DFT results

compound & space group & case & method & remark & result \\
\hline
RuO2(101)/CaAl4O7(100) & - & - & r2SCAN+rVV10 & this method failed a lab check: work of separation & work of separation 1.18 J/m² \\
monolayer GeS/IrO2(110) & - & - & r2SCAN+rVV10 & the sheet didn't stay whole & unrelaxed work of separation 2.91 J/m²; spacing 1.34 Å; work function of the contact 5.98 eV; change of vacuum level on adding the sheet -1.24 eV \\
Ti6IrGa & Pm-3 & (210) surface & PBEsol & - & surface energy 2.15 J/m2 \\
Li2Mg5S6 & P4_2/nmc & - & r²SCAN & - & formation energy -1.60 eV/atom \\
Ni(001) on MgWO4(010) (wolframite type) & - & - & r2SCAN+rVV10 with HSE06 band edges & - & electron barrier 0.731 eV \\
Ti8Ga4N & P4/mmm & (0 0 1) surface plane & r²SCAN & - & surface energy 1.84 J/m2 \\
LiCl(100)/CuCrO2(1-102) & - & - & r2SCAN+rVV10 & - & work of separation 0.539 J/m²; shortest distance across 1.93 Å; interface dipole -0.490 eV \\
tetragonal GeO2(100)/AuI(001) & - & - & r2SCAN+rVV10 & - & work of separation 0.247 J/m²; shortest distance across 3.28 Å; interface dipole 0.534 eV \\
Fm-3m TiN(100) on Pm-3m BaZrO3(100), fit 2 & - & - & r2SCAN+rVV10 with HSE06 band edges & this method failed a lab check: a barrier's change between two metals on one substrate & electron barrier 0.390 eV; hole barrier 4.29 eV \\
P42/mnm TiO2(110) on I-42d CuBS2(101) & - & - & r2SCAN+rVV10 with HSE06 band edges & - & valence offset (film less substrate) -2.19 eV; conduction offset (film less substrate) -1.56 eV \\
Sb2Te(0001)/InF3(01-12) & - & - & r2SCAN+rVV10 & this method failed a lab check: work of separation & work of separation 0.276 J/m² \\
ZrO2 covered by Y3Pt & - & - & r2SCAN with HSE06 band edges & a learned potential made the glass; doubtful & hole barrier 4.38 eV \\
Pm-3m MgAg(100) on Fm-3m CaO(100) & - & - & r2SCAN+rVV10 & this method failed a lab check: work of separation & work of separation 1.47 J/m² \\
I41/amd TaBO4(110) on Pnma MoO3(100) & - & - & r2SCAN+rVV10 & - & work of separation 0.189 J/m²; shortest distance across 2.74 Å; interface dipole 0.0563 eV \\
Im-3m Na(111) on P63/mmc K3Sb(0001) & - & - & r2SCAN+rVV10 with HSE06 band edges & this method failed a lab check: a barrier's change between two metals on one substrate & electron barrier -0.0719 eV; hole barrier 0.940 eV \\
Fm-3m PbF2(111) on Fm-3m HfO2(111) & - & - & r2SCAN+rVV10 & - & work of separation 0.936 J/m²; shortest distance across 2.10 Å; interface dipole -0.731 eV \\
β-W(100)/Cs2TeBr6(100) & - & - & r2SCAN+rVV10 & this method failed a lab check: work of separation & work of separation 0.542 J/m² \\
hexagonal NbN(10-10)/Na2Te(111), coincidence cell 2 & - & - & r2SCAN+rVV10 & this method failed a lab check: work of separation & work of separation 0.402 J/m² \\
P42/mnm CrO2(100) on Cmcm TiSi2(001) & - & - & r2SCAN+rVV10 & - & work of separation 2.94 J/m²; shortest distance across 1.69 Å; contact potential 2.03 eV \\
Fm-3m Al(100) on P63mc InN(10-10) & - & - & r2SCAN+rVV10 & - & shortest distance across 1.87 Å; interface dipole -0.0417 eV \\
Ni(111) on LiTaO3(10−10) (lithium niobate type) & - & - & r2SCAN+rVV10 & - & spacing 1.71 Å \\
PtCoO2(0001)/Mg2V2O7(010) & - & - & r2SCAN+rVV10 & this method failed a lab check: work of separation & work of separation 2.25 J/m² \\
Fm-3m PbS(110) on I-42d ZnSnAs2(110), fit 2 & - & - & r2SCAN+rVV10 with HSE06 band edges & - & valence offset (film less substrate) -0.172 eV; conduction offset (film less substrate) -0.372 eV \\
Fm-3m NaF(100) on P-3m1 SrMg2As2(0001) & - & - & r2SCAN+rVV10 with HSE06 band edges & - & valence offset (film less substrate) -5.90 eV; conduction offset (film less substrate) 1.08 eV \\